Simulation summary

## trigonal B₃N₂As [P3m1], neutral Vac_As center (site 1 of 2), 48-atom cell
r²SCAN results
density of states within about 0.4 eV of the Fermi level: 0.069 states/eV per atom

## orthorhombic PbSnRh₆ [Cmmm]
r²SCAN results
density of states within about 0.4 eV of the Fermi level: 1.067 states/eV per atom
shear modulus (Hill average): 76.88 GPa
Young's modulus (Hill average): 205.8 GPa
energy of mixing from Rh3Sn and Rh3Pb in the I4/mmm structure: 1.752 meV/atom
Poisson's ratio (Hill average): 0.339
longitudinal speed of sound in a polycrystal: 4.984 km/s

## BaPd2Al9 [P6/mmm], neutral Al-on-Pd antisite, 24-atom cell
MS2 results
density of states within about 0.4 eV of the Fermi level: 0.400 states/eV per atom

## tetragonal V₂Ti₂GeSi [P4mm], Ta_V center, 1 in 8
r²SCAN results
density of states within about 0.4 eV of the Fermi level: 0.552 states/eV per atom

## orthorhombic PtY₅Se₄ [Fmmm], Te_Se center (site 1 of 2), 1 in 12
GGA-PBEsol results
density of states within about 0.4 eV of the Fermi level: 0.550 states/eV per atom

## tetragonal Pd₃NiBa₂P₈ [P-4m2]
r²SCAN results
density of states within about 0.4 eV of the Fermi level: 0.304 states/eV per atom
energy of mixing from BaPd2P4 and BaNi2P4 in the I4/mmm structure: 8.597 meV/atom

## Pt [Fm-3m], Nb substituting for Pt, 12.5% Nb
MS2 results
density of states within about 0.4 eV of the Fermi level: 0.934 states/eV per atom

## orthorhombic WTaN₂ [Cmc2₁]
HSE results
density of states within about 0.4 eV of the Fermi level: 0.348 states/eV per atom

## rhombohedral Al₃Pt₄Sc [R-3m], neutral Vac_Sc center, 32-atom cell
N12 results
density of states within about 0.4 eV of the Fermi level: 0.369 states/eV per atom

## cubic ScY₃O [Pm-3m], neutral Vac_Sc center, 35-atom cell
GGA-PBEsol results
density of states within about 0.4 eV of the Fermi level: 1.110 states/eV per atom

## monoclinic Sc₄CN [C2/m], neutral Bᵢ center, 36-atom cell
GGA-PBEsol results
density of states within about 0.4 eV of the Fermi level: 0.706 states/eV per atom

## monoclinic Zr₅C₃Sn₂ [C2/m]
BEEF-vdW results
density of states within about 0.4 eV of the Fermi level: 0.309 states/eV per atom

## hexagonal Cr₅Ge₃C [P6₃/mcm], Mn_Cr center (8-fold site), 1 in 20
GGA-PBEsol results
density of states within about 0.4 eV of the Fermi level: 0.972 states/eV per atom
spin polarisation near the Fermi level: 1.16 %
net spin moment of the cell: 13.89 μB
largest spin moment on one atom: 1.719 μB

## monoclinic Co₄B₃ [C2/c]
r²SCAN+rVV10 results
density of states within about 0.4 eV of the Fermi level: 0.640 states/eV per atom
spin polarisation near the Fermi level: -43.71 %
largest spin moment on one atom: 1.133 μB

## tetragonal Al₂ZrSc₉ [P4/mmm], Sn_Al center, 1 in 4
r²SCAN+D3(BJ)-ATM+SOC results
density of states within about 0.4 eV of the Fermi level: 1.262 states/eV per atom

## TaNb5In2 [I4/mmm]
HISS results
density of states within about 0.4 eV of the Fermi level: 0.422 states/eV per atom
energy of mixing from Ta3In and Nb3In in the P4/mmm structure: -3.589 meV/atom

## tetragonal Mo₁₄WNb [P4/mmm], neutral Hᵢ center, 32-atom cell
MS1 results
density of states within about 0.4 eV of the Fermi level: 0.562 states/eV per atom

## rhombohedral AlZnPdBa [R3m], neutral Pd_Al center, 32-atom cell
r²SCAN+SOC results
density of states within about 0.4 eV of the Fermi level: 0.623 states/eV per atom

## rhombohedral Cu₅Rh₃ [R-3m]
r²SCAN+SOC results
density of states within about 0.4 eV of the Fermi level: 0.868 states/eV per atom

## orthorhombic pentatantalum trisilicide (Ta₅Si₃) [Fmmm]
HSE03 results
density of states within about 0.4 eV of the Fermi level: 0.314 states/eV per atom

## Pt7Cu [Fm-3m]
GGA-PBEsol results
density of states within about 0.4 eV of the Fermi level: 1.156 states/eV per atom

## orthorhombic Mo₃NbS₄Se₄ [Pmm2]
GFN1-xTB (tight binding) results
density of states within about 0.4 eV of the Fermi level: 0.449 states/eV per atom

## Y2IrRh [P4/mmm]
r²SCAN+SOC results
density of states within about 0.4 eV of the Fermi level: 0.402 states/eV per atom

## LaPdSn [P31m], neutral Pd-on-Sn antisite, 27-atom cell
r²SCAN results
density of states within about 0.4 eV of the Fermi level: 0.459 states/eV per atom